First-principles data

triclinic Bi3AsO7 (P-1) was studied in SevenNet-0+D3(BJ) (machine-learned potential), where its softest optical mode frequency at q = 0 (negative if unstable) equals 43.75 cm^-1.
rhombohedral TlAlSSe (R3m) (under biaxial strain of +1.5% in the (0001) plane) was studied in optB88-vdW, where its softest optical mode frequency at q = 0 (negative if unstable) equals 46.29 cm^-1.
orthorhombic Co2PtNi (Cmmm) was studied in EAM (force field), where its softest optical mode frequency at q = 0 (negative if unstable) equals 98.75 cm^-1.
Within DFT-r2SCAN, monoclinic ZrTiO4 (C2/m) is found to have a softest optical mode frequency at q = 0 (negative if unstable) of 110.3 cm^-1.